binary-encounter-Bethe (BEB) theory on G0W0 levels//ωB97X-D3(BJ) predicts that gaseous HfF2(OH)2 (name: difluorodihydroxohafnium) (remark: not checked against measurements) has an electron-impact TICS at 15 eV of 0.515 Å², an electron-impact TICS at 20 eV of 2.44 Å², an electron-impact TICS at 30 eV of 5.49 Å², an electron-impact TICS at 50 eV of 8.59 Å², an electron-impact TICS at 70 eV of 9.82 Å² and an electron-impact TICS at 100 eV of 10.3 Å².
binary-encounter-Bethe (BEB) theory on G0W0 levels//ωB97X-D3(BJ) predicts that gaseous SiF3(OH) (name: trifluoro(hydroxy)silane) (remark: not checked against measurements) has an electron-impact TICS at 15 eV of 0.0420 Å², an electron-impact TICS at 20 eV of 0.873 Å², an electron-impact TICS at 30 eV of 3.17 Å², an electron-impact TICS at 50 eV of 5.72 Å², an electron-impact TICS at 70 eV of 6.81 Å² and an electron-impact TICS at 100 eV of 7.30 Å².
binary-encounter-Bethe (BEB) theory on G0W0 levels//ωB97X-D3(BJ) predicts that gaseous SeOF3 (name: trifluorooxoselenium) (remark: not checked against measurements) has an electron-impact TICS at 15 eV of 0.170 Å², an electron-impact TICS at 20 eV of 1.25 Å², an electron-impact TICS at 30 eV of 3.72 Å², an electron-impact TICS at 50 eV of 6.43 Å², an electron-impact TICS at 70 eV of 7.55 Å² and an electron-impact TICS at 100 eV of 8.03 Å².
binary-encounter-Bethe (BEB) theory on G0W0 levels//ωB97X-D3(BJ) gives gaseous RhF6 (name: rhodium hexafluoride) (remark: not checked against measurements) an electron-impact TICS at 15 eV of 0.0172 Å², an electron-impact TICS at 20 eV of 1.41 Å², an electron-impact TICS at 30 eV of 4.92 Å², an electron-impact TICS at 50 eV of 8.84 Å², an electron-impact TICS at 70 eV of 10.6 Å² and an electron-impact TICS at 100 eV of 11.5 Å².
binary-encounter-Bethe (BEB) theory on G0W0 levels//ωB97X-D3(BJ) gives gaseous ZnF2 (name: zinc difluoride) (remark: not checked against measurements) an electron-impact TICS at 15 eV of 0.0759 Å², an electron-impact TICS at 20 eV of 0.899 Å², an electron-impact TICS at 30 eV of 2.44 Å², an electron-impact TICS at 50 eV of 4.13 Å², an electron-impact TICS at 70 eV of 4.89 Å² and an electron-impact TICS at 100 eV of 5.32 Å².
binary-encounter-Bethe (BEB) theory on G0W0 levels//ωB97X-D3(BJ) gives gaseous GeF3Br (name: bromotrifluorogermane) (remark: not checked against measurements) an electron-impact TICS at 15 eV of 0.506 Å², an electron-impact TICS at 20 eV of 2.21 Å², an electron-impact TICS at 30 eV of 5.26 Å², an electron-impact TICS at 50 eV of 8.18 Å², an electron-impact TICS at 70 eV of 9.16 Å² and an electron-impact TICS at 100 eV of 9.35 Å².